Task: estimate the DFT (PBEsol) result for Pb substituting for Sn in SnHgS2 [P-3m1] (1 in 9).
Answer: substitutional energy 1.23 eV

Task: estimate the r2SCAN meta-GGA result for a Mo substitutional on Co (Mo_Co) in C15 Co2Ta (1 in 16).
Answer: substitutional energy 0.51 eV

Task: estimate the PET-OMAD-S (machine-learned potential) result for an Ag substitutional on Ru (Ag_Ru) in hexagonal Ni3Ru3Mo2 [No. 187] (1 in 9).
Answer: substitutional energy 1.41 eV

Task: estimate the HSE06 hybrid DFT result for a vanadium substitutional on W in hexagonal tungsten monocarbide (1 in 18).
Answer: substitutional energy 0.15 eV